polar orthorhombic (Pca21) Hf0.5Zr0.5O2 with Ti on 12.5% of the cation sites, (111) film at -2% biaxial strain, one quasi-random Hf14Zr14Ti4O64 cell, uniform polarization reversal through the tetragonal structure; r²SCAN+rVV10 (remark: the tetragonal structure is distorted); average anion displacement during polarization switching, measured against the cations 0.599 Å; path-averaged effective charge of an anion -1.98 e
zinc blende ZnO with S on 2.08% of the anion sites, stress-free, Zn48O47S cell; r²SCAN+rVV10 (remark: not checked against measurements); ΔE relative to wurtzite 16.1 meV per formula unit
2-atom molybdenum cluster supported on bare β-Si3N4(0001), lowest form found, unreacted with the surface; rev-vdW-DF2 (remark: the same calculation in r2SCAN+rVV10 missed its lab check; an atom lies within the surface; the intact adatom is only metastable; the surface is metastable, as it has a lower form); Eb/n relative to isolated adatoms (positive = attractive) 0.45 eV; dissociation energy for loss of one atom as an isolated adatom 0.90 eV
O vacancy near the interface between amorphous SiO2 and monolayer MoS2, SiO2 on top, 8.0 Å into the amorphous SiO2 from interface 1, total charge 0, reaction: Si-Si + H2O → Si-OH + H-Si; r²SCAN+rVV10 (remark: one path at one site in one model; may include a change elsewhere in the stack; not checked against measurements); energy of the reaction-path starting point relative to the neutral site and H2O at infinite separation -0.06 eV; energy of the transition state with respect to the neutral site plus free H2O 0.85 eV; EFS − E(site⁰) − E(H2O, gas) -2.14 eV
the gas-phase insertion SiH(N(CH3)2)3 + SiCl2 → CH3N(CH3)Si(N(CH3)2)(SiHCl2)N(CH3)CH3; r²SCAN-D4//ωB97X-D3(BJ); enthalpy change of the reaction at 298 K -158.6 kJ mol⁻¹
Cl adatom on Si-terminated Mo3Si(110) at an Si precoverage of 14.8 nm⁻², 1.35 nm² cell; rev-vdW-DF2 (remark: the surface itself rearranges; the layer rearranges into a higher form than its reference, and a lower one may exist; the layer has a lower arrangement that the search missed); closest Cl(ads)–Si(surf) contact 2.09 Å
bare monoclinic HfO2(001), Ru atom (bonded to 7 C, and to O of the surface) of intact adsorbed Ru(EtCp)2, coverage 0.95 per nm²; r²SCAN+rVV10 (remark: the surface is metastable, as it has a lower form; partly dissociated, with a bond stretched by over 18%; a bond of the surface opens); minimum Ru–C bond length 2.10 Å; max. Ru-C bond distance 2.35 Å; adsorbate–surface Ru–O bond length 2.07 Å; z − z(top heavy atom of the adsorbate-free surface) 1.9 Å
Pd diffusion along the Σ7 (21-30)[0001] symmetric tilt grain boundary in hcp Ru; RPBE (remark: the same calculation in r2SCAN missed its lab check); energy difference between substitutional Pd and the most stable state of Pd there 0.00 eV; energy of the Pd–vacancy pair on the Ru lattice sites above the Pd ground-state configuration there 1.08 eV; relative energy of the Pd interstitial or interstitialcy, referenced to the most stable Pd state there 1.24 eV